β-Si3N4 (0001) facet functionalized with NH2 at 6.0/nm² and NH at 6.0/nm², surface N atom (bonded to 2 H and Si, and to N of the adsorbate; level with the adsorbate-free surface's top heavy atom) beside intact adsorbed NH, θ = 0.67 nm⁻² by r²SCAN on r²SCAN+rVV10 geometries (remark: at best metastable, as a reacted form is lower) => ground-state Bader charge of N -1.10 e, Bader charge on N in the core-hole state, including the charge of the hole -1.14 e